AlInN2 (P2/m, #10), P2/m chemical order, 67% hetero-pairs
functional: PET-OMAD-S (machine-learned potential)
ΔH_f: -0.35 eV/atom

α-SnO (P4/nmm)
functional: MACE-MPA-0 (machine-learned potential)
remark: doubtful: it includes the strain energy of another functional's geometry
ΔH_f: -1.41 eV/atom
experiment: formation enthalpy -285.8 kJ/mol, or -1.481 eV/atom (298 K)

Zn6S5Se (P3m1, #156)
functional: WC
ΔH_f: -0.80 eV/atom

FePtMn (Imm2, #44)
functional: PBE+rVV10L
remark: not the ground state; doubtful: it includes the strain energy of another functional's geometry
ΔH_f: -0.06 eV/atom